Computed values

LaCu2(10-11) (P6/mmm)/NaBr(100) (Fm-3m) interface | r2SCAN+rVV10 | shortest interfacial contact distance 3.02 angstrom | interface dipole potential 0.709 eV
Ta2GaC(0001) (P6_3/mmc)/ZnSe(110) (F-43m) interface | r2SCAN+rVV10 | shortest interfacial contact distance 2.52 angstrom | interface dipole potential 1.02 eV
R-3c Ti2O3(11-20) on P4mm PbTiO3(100) | r2SCAN+rVV10 | shortest interfacial contact distance 1.87 angstrom | interface dipole potential 0.412 eV
Tb(0001) (P6_3/mmc)/InSe(0001) (R3m) interface, lattice match 2 | r2SCAN+rVV10 | shortest interfacial contact distance 2.70 angstrom | interface dipole potential -1.93 eV
Pt2Si(112) (I4/mmm)/ZrOS(110) (P2_13) interface | r2SCAN+rVV10 | shortest interfacial contact distance 1.76 angstrom | interface dipole potential 0.670 eV
PtSb(10-10) (P6_3/mmc)/Ge(110) (Fd-3m) interface | r2SCAN+rVV10 | shortest interfacial contact distance 2.47 angstrom | interface dipole potential -0.0914 eV
LuPd(100) (Pm-3m)/Y2MoO6(110) (C2/c) interface | r2SCAN+rVV10 | shortest interfacial contact distance 2.08 angstrom | interface dipole potential -1.90 eV
Ti6O(10-10) (P-31c)/K2S(111) (Fm-3m) interface, lattice match 2 | r2SCAN+rVV10 | shortest interfacial contact distance 2.48 angstrom | interface dipole potential 3.04 eV
VTc(110) (Pm-3m)/ZnCl2(010) (Pna2_1) interface | r2SCAN+rVV10 | shortest interfacial contact distance 2.36 angstrom | interface dipole potential 0.103 eV
Hf2Si(101) (I4/mcm)/Sb2Se3(101) (Pnma) interface | r2SCAN+rVV10 | shortest interfacial contact distance 2.43 angstrom | interface dipole potential -1.91 eV
NbSi2(10-11) (P6_222)/InGaSb2(100) (P-4m2) [zincblende (110)] interface | r2SCAN+rVV10 | shortest interfacial contact distance 2.60 angstrom | interface dipole potential 0.104 eV
NbRu(101) (P4/mmm)/HfSiO4(100) (I4_1/amd) interface, lattice match 4 | r2SCAN+rVV10 | shortest interfacial contact distance 2.07 angstrom | interface dipole potential 0.277 eV
CoSn2(101) (I4/mcm)/LaAlO3(11-20) (R-3c) interface, lattice match 3 | r2SCAN+rVV10 | shortest interfacial contact distance 1.98 angstrom | interface dipole potential 0.466 eV
PdHg(110) (P4/mmm)/AlAs(110) (F-43m) interface | r2SCAN+rVV10 | shortest interfacial contact distance 2.46 angstrom | interface dipole potential -0.285 eV
HfIr3(111) (Pm-3m)/BaAgSb(0001) (P6_3/mmc) interface | r2SCAN+rVV10 | shortest interfacial contact distance 3.14 angstrom | interface dipole potential 3.33 eV
Fm-3m Pt(100) on R-3m CdCN2(01-12) | r2SCAN+rVV10 | shortest interfacial contact distance 2.10 angstrom | interface dipole potential 1.26 eV